{"formula": "HfNbOs2 intermetallic", "sg": "Fm-3m", "xc": "DFT (r2SCAN)", "total magnetic moment per atom [μB/atom]": 0.00}
{"formula": "monoclinic HfO2", "measured": "density 10.3 g/cm³ (monoclinic, powder)", "xc": "DFT-PBEsol", "calculated density [g/cm3]": 10.20}
{"formula": "ordered In1.5Al0.5HTe2", "sg": "P2/m", "xc": "DFT (r2SCAN)", "cell volume per atom [Å³/atom]": 29.9}
{"formula": "LiCuAl2Se4", "sg": "I-4", "xc": "r²SCANh", "computed minimum vertical gap between the valence and conduction bands [eV]": 2.98, "calculated density [g/cm3]": 4.12, "decomposition energy (negative if stable) [meV/atom]": 5}
{"formula": "BiSbTeSe2", "sg": "R3m", "xc": "r²SCAN+D4", "cell volume per atom [Å³/atom]": 30.2}
{"formula": "Sr2FeO4 (strontium iron oxide)", "sg": "Cmce", "xc": "r²SCAN+U", "computed minimum vertical gap between the valence and conduction bands [eV]": 0.53}
{"formula": "Na2AgSbI6", "sg": "R3", "xc": "DFT (r2SCAN)", "calculated density [g/cm3]": 4.61, "decomposition energy (negative if stable) [meV/atom]": 30, "cohesive energy E_c [eV atom⁻¹]": 2.29}
{"formula": "Cu2Mn3O8", "sg": "C2/m", "xc": "DFT-PBE", "total magnetic moment per atom [μB/atom]": 0.54}
{"formula": "Li2(BF4)F", "sg": "I4_1/amd", "xc": "hybrid DFT (HSE06)", "computed minimum vertical gap between the valence and conduction bands [eV]": 10.18}
{"formula": "Cu2FeCrO4", "sg": "R-3m", "xc": "r²SCAN+U", "E_form [eV atom⁻¹]": -1.50}
{"formula": "LaGdCu7 intermetallic", "sg": "Cmc2_1", "xc": "DFT-PBE", "cell volume per atom [Å³/atom]": 16.3}
{"formula": "Ba2ZnF6 (barium zinc fluoride)", "sg": "I4/mmm", "xc": "DFT-PBE", "cell volume per atom [Å³/atom]": 15.8}